Computed values

When a C atom (in C7H9Mn; bonded to H, 2 C and Mn; one of 4 alike) of the adsorbed product of the step Si-H* + Mn(EtCp)2 → Si-Mn(EtCp)* + EtCpH on Si(100)-(2×1), with one H on each dimer atom (coverage 0.85 per nm²) is calculated with HSE06 ΔSCF on r2SCAN+rVV10 geometries (remark: not checked against measurements; the free molecule's spin state is unsure; the product may have lower forms), the C 1s BE shift from C with 4 bonded H neighbors in CH4 vapor is -1.35 eV.
We ran PBEsol ΔSCF on r2SCAN+rVV10 geometries on a C atom (bonded to 3 H and N; one of 6 alike) of intact adsorbed As(NMe2)3 on bare Cu(111) slab (at a coverage of 1.14/nm²) (remark: not checked against measurements; the hole is probably overscreened in this small cell) and found that its core-level C 1s binding-energy shift (relative to C bonded to 3 H and N in gaseous As(NMe2)3, after adding the adsorbate-free surface's work function) is -0.35 eV.
We ran r2SCAN ΔSCF on r2SCAN+rVV10 geometries on a C atom (in C8H17CoN2; bonded to 3 H and C; C-C 1.52 Å; one of 4 alike) of the adsorbed product of the step O-H* + Co(iPr-amd)2 → O-Co(iPr-amd)* + HiPr-amd (iPr-amd = N,N'-diisopropylacetamidinato) on α-cristobalite SiO2(101) with 4.9 single silanols per nm² (coverage 0.61 per nm²) (remark: not checked against measurements; the product may have lower forms) and found that its C 1s BE shift from C with 4 bonded H neighbors in CH4 vapor is -0.76 eV, its C 1s binding-energy shift excluding final-state relaxation, relative to C coordinated to 4 H in gaseous CH4 is 0.54 eV and its final-state contribution to the C 1s core-level shift relative to C bonded to 4 H in gas-phase CH4 is -1.30 eV.
When a C atom (bonded to 3 H and C; one of 6 alike) of intact adsorbed SiH2(NHtBu)2 on HfO2(-111) (monoclinic, fluorinated, F coverage 18.3 nm⁻²) (at a coverage of 0.76/nm²) is calculated with r2SCAN ΔSCF on r2SCAN+rVV10 geometries (remark: not checked against measurements; the surface is metastable, as it has a lower form; a bond of the surface opens), the core-level C 1s binding-energy shift (relative to C bonded to 3 H and C in gaseous SiH2(NHtBu)2) is -0.19 eV, the initial-state part of the C 1s shift (relative to C bonded to 3 H and C in gaseous SiH2(NHtBu)2) is 0.69 eV and the final-state (screening) part of the C 1s shift (relative to C bonded to 3 H and C in gaseous SiH2(NHtBu)2) is -0.88 eV.
We ran HSE06 ΔSCF on r2SCAN+rVV10 geometries on a C atom (bonded to O and Mo; one of 6 alike) of intact adsorbed Mo(CO)6 on bare anatase TiO2(101) (coverage 0.86 per nm²) (remark: not checked against measurements) and found that its C 1s CLS relative to the C bonded to O and Mo in gas-phase molybdenum hexacarbonyl is -0.12 eV.
When a C atom (in a molecule with no bond to the surface; bonded to N and 2 C; C-N 1.37 Å, C-C 1.40 to 1.41 Å) of intact adsorbed benzotriazole on surface-hydroxylated (0001) α-Al2O3 (areal density of bridging OH = 15.3 nm⁻²) (at a coverage of 0.73/nm²) is calculated with r2SCAN ΔSCF on r2SCAN+rVV10 geometries (remark: not checked against measurements), the core-level C 1s binding-energy shift (relative to C bonded to N and 2 C in gaseous benzotriazole, 1.38, 1.40 and 1.41 Å from its heavy neighbours) is -1.12 eV, the initial-state part of the C 1s shift (relative to C bonded to N and 2 C in gaseous benzotriazole, 1.38, 1.40 and 1.41 Å from its heavy neighbours) is -0.28 eV and the final-state (screening) part of the C 1s shift (relative to C bonded to N and 2 C in gaseous benzotriazole, 1.38, 1.40 and 1.41 Å from its heavy neighbours) is -0.84 eV.
When a C atom (in C8H12Pt; bonded to H and 2 C, and to Ru of the surface; C-C 1.46 to 1.47 Å, C-surface Ru 2.16 Å) of reacted Pt(MeCp)Me3 (split into C8H12Pt (on Al and Ru), CH3 (on Al and Ru) and H (on Ru)) on bare RuAl (110) substrate (at a coverage of 1.00/nm²) is calculated with RPBE ΔSCF on r2SCAN+rVV10 geometries (remark: not checked against measurements; other products may be lower), the core-level C 1s binding-energy shift (relative to C bonded to H, 2 C and Pt in gaseous Pt(MeCp)Me3, C-C 1.43 Å, C-Pt 2.33 Å, after adding the adsorbate-free surface's work function) is -0.92 eV.
When a C atom (in C4H10AlO; bonded to 3 H and Al) of the adsorbed product of the step AlMe2(OiPr) → AlMe(OiPr)* + Me* on bare Pt(111) slab (at a coverage of 0.94/nm²) is calculated with PBEsol ΔSCF on r2SCAN+rVV10 geometries (remark: not checked against measurements; the program warned about the relaxation's electronic state; the product may have lower forms), the ΔBE (C 1s, adsorbate-free surface WF added) vs. C bonded to 3 H and Al in the gas-phase DMAI monomer, AlMe2(OiPr) is -0.87 eV.